Computed values

* AgBe2AlTe4 (Pmn21): a search for surface states (r2SCAN+rVV10) calculated combined extension of occupied and unoccupied surface states into the gap 0.00 eV, calculated extent of occupied surface states into the band gap 0.00 eV, calculated intrusion of empty surface bands into the bulk gap 0.00 eV